First-principles data

formula & symmetry & case & theory & result \\
\hline
tetragonal Ca$_2$AcSnN & P4/mmm, no. 123 & Mössbauer signal from 119Sn nuclei & r2SCAN+rVV10 & Sn IS vs. CaSnO$_3$ or SnO$_2$ 1.76 mm/s; electric quadrupole splitting at the tin nucleus -0.40 mm/s; principal EFG component V$_{zz}$ at the Sn site 4.80 ×10²¹ V/m²; η of the EFG at Sn 0.00 \\
orthorhombic Ba$_2$Fe$_6$O$_{11}$ & Pnnm, no. 58 & - & r²SCAN & Curie–Weiss temperature -1330 K \\